When the Si-terminated fluorite NiSi₂(111)/C/Si-terminated fluorite NiSi₂(111) junction with 8 C atoms/nm² (listed from the bottom up, close-packed rows parallel, the two leads aligned) is calculated with r2SCAN meta-GGA (remark: an idealized interface; a lower structure may exist), the Bader charge per area on the C (positive = electron loss) is -10.1 e/nm².